DFT results

DFT-HSE06 run on strontium platinum oxide (SrPtO3) (Cmcm, No. 63) (remark: without LO-TO splitting) finished: highest Γ-point phonon frequency = 681 cm^-1
rVV10 run on Pb5SnS5Te (P3m1, No. 156), ε_biax = -3% in the (11-20) plane (remark: without LO-TO splitting) finished: highest Γ-point phonon frequency = 234 cm^-1
DFT-r2SCAN run on ZnAl2SiO6 (R3) (remark: without LO-TO splitting) finished: highest Γ-point phonon frequency = 768 cm^-1
PET-OMat-S+D3(BJ) (machine-learned potential) run on SiSSe (C2/m), at 3 GPa (remark: without LO-TO splitting) finished: highest Γ-point phonon frequency = 575 cm^-1